With PBEsol+U+V (each end's U and V by linear response), we obtain for LiVH2P2O8 (P2_12_12) a mean voltage for removing all the Li, by PBEsol+U+V of 4.66 V.